Crystal  Space group  Functional  Remark  Magnetization M [Bohr magnetons per atom]
Tb₃Cu₄Sn₂Ge₂  Immm  DFT-r2SCAN  4f moments left out  0.00
Th3P4-type La₃Te₄  -  DFT-r2SCAN  -  0.00
SrAl₂Ge₂  P-3m1  DFT-r2SCAN  -  0.00
Sr₂CuO₃  Immm  r²SCAN+U  -  0.00
AsSeS  C2/m  r²SCAN+D4  -  0.00
AgSbSe  Pmn2₁  DFT-r2SCAN  -  0.00
Sr₄PtCu₃  Pmm2  DFT-r2SCAN  -  0.00
Pa₃Ru₉B₂  P-3m1  DFT-r2SCAN  -  0.00
Nd₃ZnO  Cmcm  DFT-r2SCAN  4f moments left out  0.00
Ca6Pd2Ag  P-31m  DFT-r2SCAN  -  0.00
δ-WN  -  DFT-r2SCAN  -  0.00
Ba₂Si₃O₈  P2₁/c  DFT-r2SCAN  -  0.00
LiGe₃SbTe₅  R3m  HSE06+D3  -  0.00
LiGdCu₆O₈  P2/m  r²SCAN+U  -  0.00
K₂ZrTeO₆  Fm-3m  r²SCAN+rVV10  -  0.00
Ba₇Mo₄O₁₉  C2/m  r²SCANh  -  0.00
Ca₃Ga₂Ge₄O₁₄  C2  DFT-r2SCAN  -  0.00
CsAg3Se2  C2/m  r²SCAN+rVV10  -  0.00
Sc₂SbTe  P6₃/mmc  r²SCAN+rVV10  -  0.00
Ag2MgGeS4  I-4  r²SCAN+rVV10  -  0.00
Dy₂(CN₂)₃  C2/m  rev-vdW-DF2  4f moments left out  0.00
LiAg₂Ge  Fm-3m  DFT-r2SCAN  -  0.00
FeCo5Ga4  R-3m  DFT-r2SCAN  -  0.00
ScInS3  I41/amd  DFT-r2SCAN  -  0.00
Zr₃Mn₄Si₄  Immm  DFT-r2SCAN  -  0.00
W₂N  P6₃/mmc  rev-vdW-DF2  -  0.00
BaMgScF7  P21/c  r²SCAN+U  -  0.00
Ti₂In  P-3m1  DFT-r2SCAN  -  0.27
Sr2OsO3  Immm  DFT-r2SCAN  -  0.00
RbSr₂BiO₅  Immm  r²SCAN+rVV10  -  0.00
Nb3Mo3Al2  R32  DFT-r2SCAN  -  0.00
Sc₂Ni₂Tl  Cmmm  DFT-r2SCAN  -  0.00